First-principles data

crystal  space group  functional  remark  heat of formation [eV atom⁻¹]  lab value
AgInOTe  P3m1  PBE+D3(BJ)  doubtful: it includes the strain energy of another functional's geometry  -0.36  -
Ti4Pt3RuSi8  Pm  r2SCAN  -  -0.50  -
In2GaAs3  Imm2  PET-MAD-S 1.6 (machine-learned potential)  -  -0.39  -
Pb5S3Se2  R-3m  MACE-MPA-0 (machine-learned potential)  -  -0.55  -
InCu7O4  C2/m  r2SCAN  -  -0.49  -
Tl2ClBr  P4mm  LDA  -  -1.23  -
AlCu  Cmmm  MACE-MPA-0 (machine-learned potential)  -  -0.05  AlCu (C2/m): formation enthalpy -9.5 kcal/mol (298 K)
RuAl3  P4_2/mnm  PET-OMat-S (machine-learned potential)  -  -0.48  -
IrNi3GeSi3  Pm  PBE  doubtful: it includes the strain energy of another functional's geometry  -0.49  -
BaSrZr2O6  I-42m  MACE-MPA-0 (machine-learned potential)  -  -3.38  -
CaPbPBr  Pmm2  PBEsol  -  -0.77  -
HfNbO4  I41/amd  LDA  -  -3.41  -
BaCaSn2O6  P4/mmm  r2SCAN  doubtful: it includes the strain energy of another functional's geometry  -2.40  -
Pb2CGe  P-4m2  PET-OMAD-S (machine-learned potential)  -  0.99  -
ZrTi3N4Cl4  Cmm2  vdW-DF-cx  -  -1.98  -
CdSSe4  Pmn2_1  MS2  doubtful: it includes the strain energy of another functional's geometry  0.01  -
InGa5Sb6  Cm  PBE  -  -0.15  -
Sc2GaN3  I4/mmm  PET-OMat-S (machine-learned potential)  -  -1.28  -
SnSeTe  P6_3mc  LAK  doubtful: it includes the strain energy of another functional's geometry  0.15  -
zinc indium selenide  Ama2  PET-OMAD-S+D3(BJ) (machine-learned potential)  -  -0.50  -
Al2PSb  P4/mmm  PET-MAD-S 1.6 (machine-learned potential)  -  -0.01  -
BeGeAs2  R3m  PET-MAD-S 1.6 (machine-learned potential)  -  -0.19  -
Fe2MnPt3Ni2  Cmmm  PBEsol  -  -0.14  -
Sr2TiSnO6  Fm-3m  r2SCAN  doubtful: it includes the strain energy of another functional's geometry  -3.00  -
MnFe3Pd2Ni2  P4mm  PET-OMat-S (machine-learned potential)  -  -0.04  -
LuYAl2O6  Imm2  PBE  -  -3.24  -
indium nitride  P6_3/mmc  PBE  -  0.49  InN (P63mc): formation enthalpy -4.8 kcal/mol (298 K)
Zn4S2SeTe  P3m1  SevenNet-0+D3(BJ) (machine-learned potential)  -  -0.65  -
Pd3NiSi4  R3  PBEsol  -  -0.44  -
PbGe7  Pmm2  PBE+rVV10L  doubtful: it includes the strain energy of another functional's geometry  0.10  -
FePtNi2  F-43m  r2SCAN  doubtful: it includes the strain energy of another functional's geometry  0.41  -
PbSb2Te4  I-4m2  PBEsol  -  -0.06  -